Compound & Case & Method & E_form [eV per atom] \\
\hline
hexagonal close-packed Tb & nonmagnetic calculation & r²SCAN+D4 & 0.00 \\